Ru5FeNb2B2 (P4/mbm, tetragonal) by DFT (r2SCAN) → formation enthalpy -0.4 eV/atom
SrNi2P2O8 (R-3, rhombohedral) by r²SCAN+U → formation enthalpy -2.4 eV/atom
NiCu2TeO6 (I212121, orthorhombic) by r²SCAN+U → formation enthalpy -1.0 eV/atom
PdNi3 (Pmm2, orthorhombic) by DFT (r2SCAN) → formation enthalpy 0.1 eV/atom
AgBa6N (R-3, rhombohedral) by DFT (r2SCAN) → formation enthalpy -0.2 eV/atom
Ag2Ca5N2 (C2/m, monoclinic) by r²SCAN+rVV10 → formation enthalpy -0.6 eV/atom
Be2HgCs2I6 (P-1, triclinic) by r²SCAN+rVV10 → formation enthalpy -1.0 eV/atom
CaNi2O4 (P2/c) by r²SCAN+U → formation enthalpy -1.7 eV/atom
KAgN4O12 (P21/c, monoclinic) by DFT (r2SCAN) → formation enthalpy -0.5 eV/atom
AuIr2Nb2 (P4/mbm, tetragonal) by DFT (r2SCAN) → formation enthalpy -0.4 eV/atom
UCs3Br6 (P21/c, monoclinic) by r²SCAN+U → formation enthalpy -2.0 eV/atom
K2CdCl3F (Immm) by r²SCAN+rVV10 → formation enthalpy -2.1 eV/atom